DFT results

[r2SCAN with the gap of HSE06, with independent particles] Ge4SiO4Te2S4 [I-4], gap: HSE06, wavelength: 193, period: 100, width: 30, height: 150: thin-film refractive index (n) at λ = 193 nm = 2.20, extinction coefficient k of the film at 193 nm = 0.87
[r2SCAN+rVV10 with the gap of HSE06, with independent particles] rhombohedral Mg2Ga2TeSeBr4 [R3m], gap: HSE06, wavelength: 193, period: 100, width: 30, height: 150: thin-film refractive index (n) at λ = 193 nm = 2.02, extinction coefficient k of the film at 193 nm = 1.21